Calculated properties

Task: estimate the r²SCAN result for Y_Hf defect near the interface between amorphous HfO2 and the amorphous SiO2 beneath it (0.1 Å from interface 2 in a-HfO2, coordinated by 7 O) (remark: one site in one model; shallow levels aren't counted).
Answer: lowest-formation-energy charge state across the whole amorphous HfO2 band gap -1 e